Crystal & Symmetry & System & Functional & Remark & Result & experimental value \\
\hline
Nb$_{2}$Ti$_{3}$V$_{4}$ & No. 164 & under biaxial strain of +2% in the (0001) plane, other dimensions fixed & HSE06 hybrid DFT & - & calculated band gap 0.00 eV & - \\
MnIr2Ge & Fm-3m & - & r2SCAN meta-GGA & - & density 15.11 g/cm³; mean distance to the nearest neighbour 2.634 Å; lattice constant a 6.083 Å; mean distance from the Mn site to its 8 nearest neighbours 2.634 Å & - \\
GeSi5 & P-3m1 & -2% uniaxial strain along [0001] & DFT (PBEsol) & - & lowest optical phonon at the zone centre (negative if imaginary) 53.22 cm⁻¹ & - \\
BaLi$_{2}$Nb$_{2}$O$_{7}$ & No. 139 & using the Li$_{2}$SrNb$_{2}$O$_{7}$ cell parameters & HSE06 hybrid DFT & - & calculated smallest direct gap 3.362 eV & - \\
ZnNi2Br6 & P-31m & - & SCAN & - & largest spin moment on one atom 1.546 μB & - \\
GeS$_{3}$Zn & No. 148 & - & revTPSS & doubtful: it includes the strain energy of another functional's geometry & formation energy -0.34 eV/atom & - \\
Zr2FeAs2 & P63/mmc & - & DFT (PBEsol) & - & volume 16.8 Å³/atom & - \\
Al$_{2}$Pd & No. 225 & pressure: 16 GPa & MS-B86bl & - & density of states within about 0.2 eV of the Fermi level 0.354 states/eV per atom; mean Fermi velocity 11.09 10⁵ m/s & - \\
scheelite-type CaO$_{4}$Se & - & - & r2SCAN meta-GGA & - & hole mass (harmonic mean over directions) 6.051 m_e & - \\
Al$_{6}$As$_{6}$GaN & No. 8 & - & HSE06 hybrid DFT & - & calculated smallest direct gap 1.096 eV & - \\
Ni$_{5}$Sn & No. 12 & - & MACE-MPA-0 (machine-learned potential) & - & lowest optical phonon at the zone centre (negative if imaginary) 99.52 cm⁻¹ & - \\
CdMg$_{2}$Se$_{4}$Sn & No. 12 & biaxially strained by -0.75% in the (010) plane & HSE06 hybrid DFT & - & volume 22.6 Å³/atom & - \\
Mg$_{2}$Ni$_{2}$Si$_{3}$ & No. 12 & - & WC & doubtful: it includes the strain energy of another functional's geometry & formation energy -0.40 eV/atom & - \\
ordered Mg$_{0.4}$Hg$_{0.6}$Se & No. 119 & - & r2SCAN meta-GGA & - & volume 28.2 Å³/atom & - \\
Mn2B & I4/mcm & +3% uniaxial strain along [100] & r2SCAN meta-GGA & - & lattice constant c 4.036 Å; density 7.715 g/cm³; mean distance to the nearest neighbour 2.105 Å; shortest distance from B to its first shell of neighbours 2.018 Å; longest distance from B to its first shell of neighbours 2.177 Å; mean transverse strain -0.876 % & unstrained Mn2B (CuAl2 type, I4/mcm): a = 5.148, c = 4.208 Å (X-ray diffraction); unstrained Mn2B (tetragonal, I4/mcm): density 7.2 g/cm³ (298 K) \\
YSc2S3 & P-3m1 & -1% uniaxial strain along [11-20] & r2SCAN meta-GGA & - & density of states within about 0.2 eV of the Fermi level 0.480 states/eV per atom; energy relative to the unstrained cell 0.673 meV/atom; uniaxial stress, positive in tension -1.087 GPa & - \\